Calculated properties

Q: What does r2SCAN+rVV10 with HSE06 band edges give for Pnma ZrPtGe(100) on I-42m Ag2ZnSnS4(110), fit 2 (remark: this method failed a lab check: a barrier's change between two metals on one substrate)?
A: The electron barrier height is -0.00609 eV and the hole barrier height is 1.33 eV.

Q: What does r2SCAN with HSE06 band edges give for Ir deposited on AlGaAs2 (110) (remark: this method failed a lab check: a barrier's change between two contacts on one III–V crystal; this method failed a lab check: a barrier's change between two nitrides or other such compounds on Si or Ge)?
A: The electron barrier height is 0.746 eV and the hole barrier height is 0.993 eV.

Task: estimate the r2SCAN+rVV10 with HSE06 band edges result for P42/mnm RuO2(101) on P42/n Ag4SiO4(110) (remark: this method failed a lab check: a barrier's change between two metals on one substrate).
Answer: electron barrier height 0.739 eV and hole barrier height 1.06 eV

Task: estimate the r2SCAN+rVV10 with HSE06 band edges result for the VS2/single-layer PdS2 junction (remark: this method failed a lab check: a barrier's change between two contacts, against spectra).
Answer: electron barrier height 1.47 eV and hole barrier height 0.766 eV